{"compound": "InP", "space_group": "F-43m", "system": "ordered alloy with Te on 1 of 8 P sites, neutral In8P7Te cell of symmetry F-43m, in tension along [111], other stresses relaxed", "method": "r²SCAN", "In-P bond length (most elongated bond of this type) under a tensile strain of 0% [Å]": 2.593, "In-P bond length (most elongated bond of this type) under a tensile strain of 1% [Å]": 2.604, "In-P bond length (most elongated bond of this type) under a tensile strain of 2.5% [Å]": 2.624, "In-P bond length (most elongated bond of this type) under a tensile strain of 5% [Å]": 2.666, "In-P bond length (most elongated bond of this type) under a tensile strain of 7.5% [Å]": 2.722, "In-P bond length (most elongated bond of this type) under a tensile strain of 10% [Å]": 2.788}